Relaxed structures from a DFT study of the etch step *Ru + *Br → RuBr(g) (the Ru is an adatom, and takes Br from the terrace) on Ru(10-10) with 1.1 Br per nm² on its terrace

They can include metastable forms and reference structures, such as a clean host or a free molecule. Learned potentials proposed many of the starting structures, and made any amorphous part.

A slab (BrRu65), relaxed in r2SCAN+rVV10 with the first 32 atoms held:
66
Lattice="10.788 0 0 -5.394 8.5036 0 0 0 22.5" pbc="T T F"
Ru 0 1.063 6
Ru 2.697 1.063 6
Ru 5.394 1.063 6
Ru 8.091 1.063 6
Ru -2.697 5.315 6
Ru 0 5.315 6
Ru 2.697 5.315 6
Ru 5.394 5.315 6
Ru -1.349 3.189 6.779
Ru 1.349 3.189 6.779
Ru 4.046 3.189 6.779
Ru 6.743 3.189 6.779
Ru -4.045 7.441 6.779
Ru -1.348 7.441 6.779
Ru 1.349 7.441 6.779
Ru 4.046 7.441 6.779
Ru 1.349 1.063 8.336
Ru 4.045 1.063 8.336
Ru 6.743 1.063 8.336
Ru 9.44 1.063 8.336
Ru -1.349 5.315 8.336
Ru 1.349 5.315 8.336
Ru 4.046 5.315 8.336
Ru 6.743 5.315 8.336
Ru 0 3.189 9.114
Ru 2.697 3.189 9.114
Ru 5.394 3.189 9.114
Ru 8.091 3.189 9.114
Ru -2.697 7.441 9.114
Ru 0 7.441 9.114
Ru 2.697 7.441 9.114
Ru 5.394 7.441 9.114
Ru -0.001 1.072 10.711
Ru 2.697 1.068 10.702
Ru 5.394 1.063 10.708
Ru 8.091 1.064 10.703
Ru -2.697 5.305 10.721
Ru -0.02 5.307 10.672
Ru 2.697 5.315 10.675
Ru 5.417 5.315 10.675
Ru -1.347 3.184 11.496
Ru 1.352 3.202 11.454
Ru 4.05 3.202 11.475
Ru 6.733 3.184 11.469
Ru -4.045 7.445 11.477
Ru -1.349 7.446 11.474
Ru 1.342 7.429 11.465
Ru 4.051 7.427 11.458
Ru 9.428 1.029 13.001
Ru 1.352 1.095 13.016
Ru 4.034 1.074 13.02
Ru 6.755 1.065 13.015
Ru -1.337 5.335 12.998
Ru 1.329 5.297 13.01
Ru 4.067 5.317 13.01
Ru 6.736 5.298 13.009
Ru 2.722 3.232 13.736
Ru 5.368 3.177 13.723
Ru 8.098 3.181 13.733
Ru -2.701 7.448 13.677
Ru 2.693 7.391 13.722
Ru 0.003 7.452 13.707
Ru 5.402 7.452 13.703
Ru -0.012 3.176 13.774
Ru 2.688 5.332 15.11
Br -1.38 3.182 15.892

A slab (BrRu65, net moment 0.1 μB), relaxed in r2SCAN+rVV10 with the first 32 atoms held:
66
Lattice="10.788 0 0 -5.394 8.5036 0 0 0 22.5" pbc="T T F"
Ru 0 1.063 6
Ru 2.697 1.063 6
Ru 5.394 1.063 6
Ru 8.091 1.063 6
Ru -2.697 5.315 6
Ru 0 5.315 6
Ru 2.697 5.315 6
Ru 5.394 5.315 6
Ru -1.349 3.189 6.779
Ru 1.349 3.189 6.779
Ru 4.046 3.189 6.779
Ru 6.743 3.189 6.779
Ru -4.045 7.441 6.779
Ru -1.348 7.441 6.779
Ru 1.349 7.441 6.779
Ru 4.046 7.441 6.779
Ru 1.349 1.063 8.336
Ru 4.045 1.063 8.336
Ru 6.743 1.063 8.336
Ru 9.44 1.063 8.336
Ru -1.349 5.315 8.336
Ru 1.349 5.315 8.336
Ru 4.046 5.315 8.336
Ru 6.743 5.315 8.336
Ru 0 3.189 9.114
Ru 2.697 3.189 9.114
Ru 5.394 3.189 9.114
Ru 8.091 3.189 9.114
Ru -2.697 7.441 9.114
Ru 0 7.441 9.114
Ru 2.697 7.441 9.114
Ru 5.394 7.441 9.114
Ru -0.001 1.071 10.706
Ru 2.696 1.068 10.702
Ru 5.394 1.063 10.704
Ru 8.091 1.065 10.701
Ru -2.696 5.306 10.718
Ru -0.017 5.308 10.676
Ru 2.696 5.315 10.676
Ru 5.414 5.315 10.677
Ru -1.347 3.185 11.495
Ru 1.348 3.201 11.457
Ru 4.053 3.202 11.474
Ru 6.734 3.185 11.468
Ru -4.044 7.446 11.475
Ru -1.348 7.446 11.473
Ru 1.34 7.43 11.464
Ru 4.053 7.428 11.458
Ru 9.433 1.032 12.995
Ru 1.349 1.092 13.009
Ru 4.04 1.074 13.014
Ru 6.75 1.064 13.008
Ru -1.339 5.334 12.994
Ru 1.328 5.3 13.008
Ru 4.066 5.318 13.004
Ru 6.74 5.302 13.003
Ru 2.72 3.213 13.729
Ru 5.366 3.183 13.725
Ru 8.098 3.187 13.735
Ru -2.7 7.443 13.682
Ru 2.694 7.413 13.716
Ru 5.398 7.444 13.709
Ru 0.007 7.451 13.711
Ru -0.011 3.181 13.771
Ru 2.701 5.334 15.123
Br -1.386 3.123 15.896

A slab (BrRu65), relaxed in r2SCAN+rVV10 with the first 32 atoms held:
66
Lattice="10.788 0 0 -5.394 8.5036 0 0 0 22.5" pbc="T T F"
Ru 0 1.063 6
Ru 2.697 1.063 6
Ru 5.394 1.063 6
Ru 8.091 1.063 6
Ru -2.697 5.315 6
Ru 0 5.315 6
Ru 2.697 5.315 6
Ru 5.394 5.315 6
Ru -1.349 3.189 6.779
Ru 1.349 3.189 6.779
Ru 4.046 3.189 6.779
Ru 6.743 3.189 6.779
Ru -4.045 7.441 6.779
Ru -1.348 7.441 6.779
Ru 1.349 7.441 6.779
Ru 4.046 7.441 6.779
Ru 1.349 1.063 8.336
Ru 4.045 1.063 8.336
Ru 6.743 1.063 8.336
Ru 9.44 1.063 8.336
Ru -1.349 5.315 8.336
Ru 1.349 5.315 8.336
Ru 4.046 5.315 8.336
Ru 6.743 5.315 8.336
Ru 0 3.189 9.114
Ru 2.697 3.189 9.114
Ru 5.394 3.189 9.114
Ru 8.091 3.189 9.114
Ru -2.697 7.441 9.114
Ru 0 7.441 9.114
Ru 2.697 7.441 9.114
Ru 5.394 7.441 9.114
Ru 0.001 1.055 10.71
Ru 2.698 1.062 10.702
Ru 5.394 1.063 10.708
Ru 8.091 1.058 10.702
Ru -2.697 5.325 10.721
Ru -0.023 5.314 10.675
Ru 2.698 5.314 10.675
Ru 5.414 5.322 10.673
Ru -1.35 3.184 11.477
Ru 1.343 3.202 11.458
Ru 4.053 3.201 11.465
Ru 6.743 3.184 11.474
Ru -4.047 7.445 11.496
Ru -1.339 7.444 11.469
Ru 1.344 7.426 11.475
Ru 4.042 7.427 11.454
Ru 9.436 1.03 13.015
Ru 1.36 1.097 13.001
Ru 4.033 1.06 13.014
Ru 6.754 1.051 13.02
Ru -1.343 5.332 13.009
Ru 1.327 5.312 13.009
Ru 4.065 5.332 13.01
Ru 6.731 5.295 13
Ru -0.008 3.176 13.703
Ru 2.701 3.237 13.721
Ru 5.392 3.177 13.706
Ru 8.094 3.181 13.677
Ru -2.703 7.447 13.733
Ru 2.672 7.396 13.736
Ru 0.026 7.452 13.723
Ru 5.406 7.451 13.775
Ru 2.706 5.296 15.11
Br -4.014 7.51 15.892

A slab (BrRu65), relaxed in r2SCAN+rVV10 with the first 32 atoms held:
66
Lattice="10.788 0 0 -5.394 8.5036 0 0 0 22.5" pbc="T T F"
Ru 0 1.063 6
Ru 2.697 1.063 6
Ru 5.394 1.063 6
Ru 8.091 1.063 6
Ru -2.697 5.315 6
Ru 0 5.315 6
Ru 2.697 5.315 6
Ru 5.394 5.315 6
Ru -1.349 3.189 6.779
Ru 1.349 3.189 6.779
Ru 4.046 3.189 6.779
Ru 6.743 3.189 6.779
Ru -4.045 7.441 6.779
Ru -1.348 7.441 6.779
Ru 1.349 7.441 6.779
Ru 4.046 7.441 6.779
Ru 1.349 1.063 8.336
Ru 4.045 1.063 8.336
Ru 6.743 1.063 8.336
Ru 9.44 1.063 8.336
Ru -1.349 5.315 8.336
Ru 1.349 5.315 8.336
Ru 4.046 5.315 8.336
Ru 6.743 5.315 8.336
Ru 0 3.189 9.114
Ru 2.697 3.189 9.114
Ru 5.394 3.189 9.114
Ru 8.091 3.189 9.114
Ru -2.697 7.441 9.114
Ru 0 7.441 9.114
Ru 2.697 7.441 9.114
Ru 5.394 7.441 9.114
Ru 0.001 1.055 10.706
Ru 2.697 1.061 10.702
Ru 5.393 1.062 10.704
Ru 8.093 1.058 10.701
Ru -2.697 5.324 10.717
Ru -0.02 5.315 10.677
Ru 2.698 5.315 10.676
Ru 5.411 5.321 10.676
Ru -1.349 3.184 11.476
Ru 1.34 3.201 11.458
Ru 4.054 3.2 11.464
Ru 6.743 3.183 11.472
Ru -4.047 7.445 11.495
Ru -1.34 7.445 11.469
Ru 1.341 7.429 11.474
Ru 4.046 7.428 11.456
Ru 9.439 1.034 13.01
Ru 1.355 1.094 12.997
Ru 4.037 1.063 13.009
Ru 6.748 1.053 13.014
Ru -1.345 5.329 13.003
Ru 1.328 5.312 13.004
Ru 4.066 5.331 13.008
Ru 6.734 5.296 12.993
Ru -0.004 3.185 13.709
Ru 2.7 3.217 13.715
Ru 5.387 3.18 13.711
Ru 8.094 3.187 13.683
Ru -2.704 7.444 13.736
Ru 0.028 7.447 13.725
Ru 2.674 7.417 13.729
Ru 5.405 7.449 13.771
Ru 2.695 5.296 15.123
Br -4.01 7.445 15.896

A slab (BrRu65), relaxed in r2SCAN+rVV10 with the first 32 atoms held:
66
Lattice="10.788 0 0 -5.394 8.5036 0 0 0 22.5" pbc="T T F"
Ru 0 1.063 6
Ru 2.697 1.063 6
Ru 5.394 1.063 6
Ru 8.091 1.063 6
Ru -2.697 5.315 6
Ru 0 5.315 6
Ru 2.697 5.315 6
Ru 5.394 5.315 6
Ru -1.349 3.189 6.779
Ru 1.349 3.189 6.779
Ru 4.046 3.189 6.779
Ru 6.743 3.189 6.779
Ru -4.045 7.441 6.779
Ru -1.348 7.441 6.779
Ru 1.349 7.441 6.779
Ru 4.046 7.441 6.779
Ru 1.349 1.063 8.336
Ru 4.045 1.063 8.336
Ru 6.743 1.063 8.336
Ru 9.44 1.063 8.336
Ru -1.349 5.315 8.336
Ru 1.349 5.315 8.336
Ru 4.046 5.315 8.336
Ru 6.743 5.315 8.336
Ru 0 3.189 9.114
Ru 2.697 3.189 9.114
Ru 5.394 3.189 9.114
Ru 8.091 3.189 9.114
Ru -2.697 7.441 9.114
Ru 0 7.441 9.114
Ru 2.697 7.441 9.114
Ru 5.394 7.441 9.114
Ru 0.004 1.066 10.71
Ru 2.699 1.071 10.706
Ru 5.392 1.069 10.707
Ru 8.093 1.058 10.7
Ru -2.699 5.315 10.718
Ru -0.019 5.315 10.674
Ru 2.695 5.313 10.682
Ru 5.41 5.31 10.679
Ru -1.35 3.186 11.482
Ru 1.343 3.202 11.48
Ru 4.052 3.201 11.486
Ru 6.744 3.185 11.48
Ru -4.048 7.442 11.476
Ru -1.348 7.44 11.473
Ru 1.339 7.435 11.455
Ru 4.054 7.434 11.459
Ru 4.044 1.046 13.004
Ru 6.75 1.049 13.019
Ru 1.358 1.073 13.017
Ru 9.437 1.056 13.017
Ru -1.341 5.314 13.012
Ru 1.337 5.309 13.007
Ru 4.05 5.333 13.007
Ru 6.725 5.308 13.011
Ru -0.026 3.181 13.717
Ru 5.402 3.171 13.737
Ru 8.101 3.181 13.69
Ru -2.702 7.442 13.685
Ru 0.006 7.443 13.721
Ru 2.688 7.434 13.713
Ru 5.398 7.445 13.709
Ru 2.689 3.221 13.752
Ru 2.637 5.424 15.12
Br 4.002 3.374 15.986

A slab (BrRu65, net moment 0.1 μB), relaxed in r2SCAN+rVV10 with the first 32 atoms held:
66
Lattice="10.788 0 0 -5.394 8.5036 0 0 0 22.5" pbc="T T F"
Ru 0 1.063 6
Ru 2.697 1.063 6
Ru 5.394 1.063 6
Ru 8.091 1.063 6
Ru -2.697 5.315 6
Ru 0 5.315 6
Ru 2.697 5.315 6
Ru 5.394 5.315 6
Ru -1.349 3.189 6.779
Ru 1.349 3.189 6.779
Ru 4.046 3.189 6.779
Ru 6.743 3.189 6.779
Ru -4.045 7.441 6.779
Ru -1.348 7.441 6.779
Ru 1.349 7.441 6.779
Ru 4.046 7.441 6.779
Ru 1.349 1.063 8.336
Ru 4.045 1.063 8.336
Ru 6.743 1.063 8.336
Ru 9.44 1.063 8.336
Ru -1.349 5.315 8.336
Ru 1.349 5.315 8.336
Ru 4.046 5.315 8.336
Ru 6.743 5.315 8.336
Ru 0 3.189 9.114
Ru 2.697 3.189 9.114
Ru 5.394 3.189 9.114
Ru 8.091 3.189 9.114
Ru -2.697 7.441 9.114
Ru 0 7.441 9.114
Ru 2.697 7.441 9.114
Ru 5.394 7.441 9.114
Ru 0.004 1.065 10.705
Ru 2.698 1.071 10.704
Ru 5.393 1.067 10.703
Ru 8.092 1.06 10.699
Ru -2.699 5.315 10.715
Ru -0.017 5.314 10.675
Ru 2.696 5.313 10.682
Ru 5.408 5.311 10.68
Ru -1.349 3.186 11.48
Ru 1.34 3.202 11.479
Ru 4.054 3.2 11.485
Ru 6.744 3.186 11.479
Ru -4.047 7.443 11.474
Ru -1.348 7.44 11.469
Ru 1.338 7.434 11.456
Ru 4.055 7.434 11.458
Ru 1.354 1.073 13.011
Ru 4.046 1.051 12.996
Ru 6.745 1.053 13.012
Ru 9.441 1.055 13.01
Ru -1.341 5.318 13.006
Ru 1.342 5.31 13.006
Ru 4.055 5.332 13.001
Ru 6.732 5.31 13.005
Ru -0.021 3.186 13.719
Ru 2.692 3.209 13.749
Ru 5.401 3.174 13.739
Ru 8.102 3.189 13.694
Ru -2.7 7.439 13.69
Ru 0.01 7.439 13.722
Ru 2.691 7.448 13.706
Ru 5.392 7.443 13.715
Ru 2.65 5.419 15.137
Br 4.011 3.33 15.99

A slab (BrRu65), relaxed in r2SCAN+rVV10 with the first 32 atoms held:
66
Lattice="10.788 0 0 -5.394 8.5036 0 0 0 22.5" pbc="T T F"
Ru 0 1.063 6
Ru 2.697 1.063 6
Ru 5.394 1.063 6
Ru 8.091 1.063 6
Ru -2.697 5.315 6
Ru 0 5.315 6
Ru 2.697 5.315 6
Ru 5.394 5.315 6
Ru -1.349 3.189 6.779
Ru 1.349 3.189 6.779
Ru 4.046 3.189 6.779
Ru 6.743 3.189 6.779
Ru -4.045 7.441 6.779
Ru -1.348 7.441 6.779
Ru 1.349 7.441 6.779
Ru 4.046 7.441 6.779
Ru 1.349 1.063 8.336
Ru 4.045 1.063 8.336
Ru 6.743 1.063 8.336
Ru 9.44 1.063 8.336
Ru -1.349 5.315 8.336
Ru 1.349 5.315 8.336
Ru 4.046 5.315 8.336
Ru 6.743 5.315 8.336
Ru 0 3.189 9.114
Ru 2.697 3.189 9.114
Ru 5.394 3.189 9.114
Ru 8.091 3.189 9.114
Ru -2.697 7.441 9.114
Ru 0 7.441 9.114
Ru 2.697 7.441 9.114
Ru 5.394 7.441 9.114
Ru 0.001 1.055 10.706
Ru 2.696 1.062 10.702
Ru 5.394 1.062 10.704
Ru 8.092 1.059 10.702
Ru -2.698 5.324 10.717
Ru -0.02 5.315 10.677
Ru 2.697 5.315 10.676
Ru 5.411 5.321 10.675
Ru -1.349 3.184 11.476
Ru 1.34 3.201 11.459
Ru 4.054 3.2 11.463
Ru 6.743 3.183 11.472
Ru -4.047 7.445 11.495
Ru -1.34 7.445 11.468
Ru 1.341 7.429 11.475
Ru 4.046 7.429 11.456
Ru 9.44 1.034 13.009
Ru 1.355 1.094 12.997
Ru 4.037 1.063 13.009
Ru 6.748 1.053 13.014
Ru -1.345 5.328 13.003
Ru 1.329 5.312 13.005
Ru 4.066 5.33 13.005
Ru 6.735 5.295 12.992
Ru -0.004 3.187 13.709
Ru 2.701 3.218 13.714
Ru 5.387 3.18 13.712
Ru 8.094 3.187 13.683
Ru -2.705 7.446 13.735
Ru 0.027 7.446 13.724
Ru 2.675 7.416 13.73
Ru 5.405 7.451 13.771
Ru 2.702 5.297 15.124
Br -4.011 7.392 15.896

A slab (BrRu65, net moment 0.1 μB), relaxed in r2SCAN+rVV10 with the first 32 atoms held:
66
Lattice="10.788 0 0 -5.394 8.5036 0 0 0 22.5" pbc="T T F"
Ru 0 1.063 6
Ru 2.697 1.063 6
Ru 5.394 1.063 6
Ru 8.091 1.063 6
Ru -2.697 5.315 6
Ru 0 5.315 6
Ru 2.697 5.315 6
Ru 5.394 5.315 6
Ru -1.349 3.189 6.779
Ru 1.349 3.189 6.779
Ru 4.046 3.189 6.779
Ru 6.743 3.189 6.779
Ru -4.045 7.441 6.779
Ru -1.348 7.441 6.779
Ru 1.349 7.441 6.779
Ru 4.046 7.441 6.779
Ru 1.349 1.063 8.336
Ru 4.045 1.063 8.336
Ru 6.743 1.063 8.336
Ru 9.44 1.063 8.336
Ru -1.349 5.315 8.336
Ru 1.349 5.315 8.336
Ru 4.046 5.315 8.336
Ru 6.743 5.315 8.336
Ru 0 3.189 9.114
Ru 2.697 3.189 9.114
Ru 5.394 3.189 9.114
Ru 8.091 3.189 9.114
Ru -2.697 7.441 9.114
Ru 0 7.441 9.114
Ru 2.697 7.441 9.114
Ru 5.394 7.441 9.114
Ru -0.004 1.061 10.705
Ru 2.696 1.066 10.699
Ru 5.396 1.058 10.703
Ru 8.089 1.055 10.705
Ru -2.694 5.315 10.715
Ru -0.013 5.318 10.681
Ru 2.698 5.317 10.681
Ru 5.412 5.315 10.675
Ru -1.347 3.186 11.474
Ru 1.339 3.195 11.458
Ru 4.057 3.195 11.455
Ru 6.742 3.189 11.47
Ru -4.046 7.444 11.481
Ru -1.35 7.444 11.48
Ru 1.34 7.428 11.485
Ru 4.054 7.428 11.478
Ru 1.348 1.07 13.01
Ru 4.043 1.073 13.011
Ru 6.742 1.075 12.997
Ru 9.435 1.052 13.011
Ru -1.337 5.32 13.005
Ru 1.339 5.297 13.003
Ru 4.054 5.321 13.003
Ru 6.735 5.312 13.006
Ru 0.002 3.186 13.714
Ru 2.704 3.181 13.704
Ru 5.384 3.19 13.723
Ru 8.094 3.191 13.689
Ru -2.708 7.44 13.693
Ru 2.702 7.421 13.749
Ru 5.415 7.445 13.721
Ru -0.006 7.455 13.739
Ru 2.754 5.21 15.135
Br 1.39 7.295 15.993

A slab (BrRu65, net moment 1.3 μB), relaxed in r2SCAN+rVV10 with the first 32 atoms held:
66
Lattice="10.788 0 0 -5.394 8.5036 0 0 0 22.5" pbc="T T F"
Ru 0 1.063 6
Ru 2.697 1.063 6
Ru 5.394 1.063 6
Ru 8.091 1.063 6
Ru -2.697 5.315 6
Ru 0 5.315 6
Ru 2.697 5.315 6
Ru 5.394 5.315 6
Ru -1.349 3.189 6.779
Ru 1.349 3.189 6.779
Ru 4.046 3.189 6.779
Ru 6.743 3.189 6.779
Ru -4.045 7.441 6.779
Ru -1.348 7.441 6.779
Ru 1.349 7.441 6.779
Ru 4.046 7.441 6.779
Ru 1.349 1.063 8.336
Ru 4.045 1.063 8.336
Ru 6.743 1.063 8.336
Ru 9.44 1.063 8.336
Ru -1.349 5.315 8.336
Ru 1.349 5.315 8.336
Ru 4.046 5.315 8.336
Ru 6.743 5.315 8.336
Ru 0 3.189 9.114
Ru 2.697 3.189 9.114
Ru 5.394 3.189 9.114
Ru 8.091 3.189 9.114
Ru -2.697 7.441 9.114
Ru 0 7.441 9.114
Ru 2.697 7.441 9.114
Ru 5.394 7.441 9.114
Ru 0.001 1.061 10.709
Ru 2.691 1.057 10.705
Ru 5.4 1.058 10.705
Ru 8.09 1.061 10.709
Ru -2.697 5.319 10.71
Ru -0.001 5.319 10.71
Ru 2.672 5.314 10.66
Ru 5.417 5.314 10.661
Ru 4.044 3.18 11.442
Ru -1.35 3.188 11.477
Ru 1.341 3.188 11.466
Ru 6.749 3.188 11.469
Ru -4.044 7.446 11.495
Ru 1.346 7.446 11.493
Ru 4.045 7.442 11.469
Ru -1.349 7.45 11.488
Ru 4.045 5.309 12.83
Ru 1.348 1.07 13.028
Ru 4.048 1.1 13.019
Ru 6.744 1.067 13.029
Ru 9.44 1.063 12.999
Ru -1.349 5.318 13.019
Ru 1.323 5.318 13.016
Ru 6.768 5.318 13.018
Ru -0.005 3.181 13.7
Ru 2.738 3.248 13.748
Ru 5.352 3.245 13.748
Ru 8.094 3.18 13.7
Ru -2.668 7.457 13.703
Ru -0.029 7.456 13.705
Ru 2.718 7.363 13.774
Ru 5.373 7.367 13.77
Ru 4.087 5.137 15.155
Br 4.05 7.601 16.019

A slab (BrRu65, net moment 1.3 μB), relaxed in r2SCAN+rVV10 with the first 32 atoms held:
66
Lattice="10.788 0 0 -5.394 8.5036 0 0 0 22.5" pbc="T T F"
Ru 0 1.063 6
Ru 2.697 1.063 6
Ru 5.394 1.063 6
Ru 8.091 1.063 6
Ru -2.697 5.315 6
Ru 0 5.315 6
Ru 2.697 5.315 6
Ru 5.394 5.315 6
Ru -1.349 3.189 6.779
Ru 1.349 3.189 6.779
Ru 4.046 3.189 6.779
Ru 6.743 3.189 6.779
Ru -4.045 7.441 6.779
Ru -1.348 7.441 6.779
Ru 1.349 7.441 6.779
Ru 4.046 7.441 6.779
Ru 1.349 1.063 8.336
Ru 4.045 1.063 8.336
Ru 6.743 1.063 8.336
Ru 9.44 1.063 8.336
Ru -1.349 5.315 8.336
Ru 1.349 5.315 8.336
Ru 4.046 5.315 8.336
Ru 6.743 5.315 8.336
Ru 0 3.189 9.114
Ru 2.697 3.189 9.114
Ru 5.394 3.189 9.114
Ru 8.091 3.189 9.114
Ru -2.697 7.441 9.114
Ru 0 7.441 9.114
Ru 2.697 7.441 9.114
Ru 5.394 7.441 9.114
Ru -0.005 1.057 10.705
Ru 2.704 1.057 10.705
Ru 5.394 1.061 10.709
Ru 8.092 1.061 10.709
Ru -2.697 5.318 10.71
Ru -0.022 5.313 10.662
Ru 2.723 5.313 10.66
Ru 5.395 5.318 10.71
Ru 1.35 3.18 11.442
Ru -1.356 3.188 11.469
Ru 4.053 3.188 11.467
Ru 6.744 3.187 11.476
Ru -4.045 7.45 11.488
Ru -1.349 7.445 11.495
Ru 1.349 7.442 11.47
Ru 4.048 7.446 11.493
Ru 1.35 5.308 12.83
Ru 1.345 1.1 13.019
Ru 4.046 1.07 13.028
Ru 6.741 1.064 12.999
Ru 9.438 1.067 13.029
Ru -1.374 5.318 13.018
Ru 4.071 5.319 13.015
Ru 6.743 5.317 13.018
Ru 0.041 3.245 13.748
Ru 2.654 3.247 13.749
Ru 5.399 3.181 13.699
Ru 8.087 3.18 13.7
Ru -2.726 7.456 13.703
Ru 5.423 7.456 13.704
Ru 0.021 7.366 13.77
Ru 2.676 7.364 13.774
Ru 1.292 5.144 15.154
Br 1.338 7.608 16.017
